First-principles data

At the r²SCAN level, YAgS2 (#12) shows a hole effective mass (harmonic mean over directions) of 0.479 m₀.
At the GGA-PBEsol level, Mg2BeHgZn2TeS5 (#1) (remark: doubtful) shows a hole effective mass (harmonic mean over directions) of 0.836 m₀.